Calculated properties

We ran r²SCAN+rVV10 on CsRb(SH)(SeH) [P2$_1$/m, #11] and found that its shear modulus is 5 GPa and its Young's modulus is 13 GPa.
We ran DFT (r2SCAN) on TaPt$_3$ [Pmmn, #59] and found that its shear modulus is 97 GPa and its Young's modulus is 261 GPa.
When the (001) surface of Ga3Se2S [Cmcm] is calculated with r²SCAN+rVV10, the surface energy is 0.13 J/m².
When K3NaSn4O6 [R3] is calculated with hybrid DFT (HSE06), the calculated band gap is 1.79 eV.
When the (11$\bar{1}$) face of In$_7$Ga$_{24}$IrO$_{48}$ [P1, #1] is calculated with DFT (r2SCAN), the surface energy is 0.66 J/m².
When the (11-1) surface of Ba9Bi2Te6 [P21/c] is calculated with r²SCAN+rVV10 (remark: may be polar), the surface energy is 0.48 J/m².
We ran DFT (r2SCAN) on Y$_4$HfN$_5$ [I4, #79] and found that its density is 7.22 g/cm³, its energy above competing phases is 12 meV/atom, its cohesive energy is 6.65 eV/atom and its states at Fermi level is 0.14 per eV per atom.
We ran DFT (r2SCAN) on Ta$_5$C$_4$N [R3m, #160] and found that its volume is 11.1 Å³ per atom.
We ran DD-RSH-CAM with spin-orbit coupling on ScGaN$_2$ [Pna2$_1$, #33] and found that its calculated excess of the least direct gap over the band gap by DD-RSH-CAM is 0.00 eV.
We ran DFT (r2SCAN) on Li3VSe4 [I-42m] and found that its volume is 23.9 Å³ per atom.
When Cu2Ta4O11 [P-1] is calculated with DFT (r2SCAN), the calculated band gap is 0.99 eV.
When Ca$_3$Dy$_2$O$_6$ [C2/m, #12] is calculated with hybrid DFT (HSE06) (remark: 4f levels left out), the calculated least direct gap is 5.56 eV.
When KTaN$_2$ [R$\bar{3}$m, #166] is calculated with RPA on RPBE's orbitals, for r²SCAN+rVV10's lowest face, the surface energy by the RPA is 0.70 J/m².
When Ba24Zr3RuO31S [P4mm] is calculated with DFT (r2SCAN), the largest atomic moment is 2.07 μB and the lead of parallel spins over the best other order is -2 meV per magnetic atom.
When HfCdB [R$\bar{3}$m, #166] is calculated with DFT (r2SCAN), the formation energy is -0.58 eV per atom.
We ran DFT (r2SCAN) on Y$_4$Zr$_5$W$_2$C$_8$ [C2/m, #12] and found that its shear modulus is 93 GPa and its Young's modulus is 230 GPa.